{"compound": "RbFeF4", "space_group": "P4/mbm", "method": "r2SCAN+U", "maximum on-site magnetic moment [μB]": 4.03, "magnetisation μ0M [T]": 0.00, "ferromagnetic stabilization energy relative to the lowest competing magnetic order [meV per magnetic atom]": -92}
{"compound": "Ce2CuSi3", "space_group": "P6/mmm", "method": "r2SCAN", "remark": "the magnetic order is undecided", "maximum on-site magnetic moment [μB]": 0.95, "magnetisation μ0M [T]": 0.20, "magnitude of the spin polarization at the Fermi level [%]": 46, "ferromagnetic stabilization energy relative to the lowest competing magnetic order [meV per magnetic atom]": 3}
{"compound": "NaMoS₂", "space_group": "P1̄, no. 2", "method": "HSEsol", "formation energy per atom [eV/atom]": -1.04}
{"compound": "rubidium tetrachlorochromate(II)", "space_group": "Cmce, no. 64", "system": "bands: r2scan, kelvin: 600", "method": "r2SCAN+DMFT on the frontier bands at 600 K, paramagnetic", "theoretical electronic gap of the paramagnetic phase from dynamical mean-field theory applied to the frontier bands [eV]": 2.8, "single-axis long-lived local moment of the paramagnetic phase with the frontier bands treated in DMFT [μB]": 4}
{"compound": "HfTi₂Cr₃Ge₃", "space_group": "Pnma, no. 62", "method": "r2SCAN", "net spin moment [μB/atom]": 0.00}
{"compound": "GdTeI₆", "space_group": "P1, no. 1", "method": "r2SCAN", "V/N [Å3/atom]": 46.7}
{"compound": "Ag2BaSnS4", "space_group": "I222", "method": "PBE", "theoretical smallest direct gap [eV]": 0.97}
{"compound": "thallium(I) orthovanadate", "space_group": "I4̄2m, no. 121", "method": "HSE06", "theoretical electronic band gap [eV]": 1.78}
{"compound": "K2(NH3)H2", "space_group": "Amm2", "method": "PBE", "V/N [Å3/atom]": 17.0}
{"compound": "LuScIrZn", "space_group": "P4/nmm, no. 129", "method": "r2SCAN", "formation energy per atom [eV/atom]": -0.76}
{"compound": "In3AlN4", "space_group": "Pmn21", "method": "r2SCAN", "net spin moment [μB/atom]": 0.00}
{"compound": "Gd₂UO₄Se", "space_group": "R3̄m, no. 166", "method": "r2SCAN", "maximum on-site magnetic moment [μB]": 6.85, "magnetisation μ0M [T]": 1.07, "ferromagnetic stabilization energy relative to the lowest competing magnetic order [meV per magnetic atom]": -5}
{"compound": "Li₄SmHg₃", "space_group": "Ima2, no. 46", "method": "the learned potential PET-OMat, at its own relaxed structure and not DFT's", "volume after relaxation with a machine learning potential [Å3/atom]": 20.30, "MLFF-predicted E_form after MLFF relaxation [eV/atom]": -0.303, "MLIP energy above competing phases (MLIP-relaxed structures) [meV atom⁻¹]": 69}
{"compound": "Ni₃CuAl₂", "space_group": "P3̄m1, no. 164", "method": "r2SCAN", "V/N [Å3/atom]": 11.4}
{"compound": "Mo5Ge3", "space_group": "I4/mcm", "method": "r2SCAN", "V/N [Å3/atom]": 15.0}
{"compound": "Ti₂H₃", "space_group": "P4̄m2, no. 115", "method": "PBE", "density [g cm⁻³]": 3.91, "decomposition energy ΔEd (compound minus competing phases) [meV atom⁻¹]": 10, "E_coh [eV/atom]": 3.91, "electronic DOS g(EF) [per eV per atom]": 0.42}